The band of the scissor of CH2 bonded to C and Zn (one mode per cell) at the reacting site after the step Hf-O-H* + ZnEt2 → Hf-O-ZnEt* + C2H6 (earlier: HfCl4 binds at O-H and loses Cl as HCl, then H2O replaces the grafted group's Cl with OH, releasing HCl (three times)) on hydroxylated α-cristobalite SiO₂(101) (single silanols, 4.9 OH/nm²) (1.6 nm² supercell) was studied in r²SCAN+rVV10 (remark: such values missed their lab check in r2SCAN+rVV10; the product may have lower forms), where its harm. freq. equals 1442 cm^-1.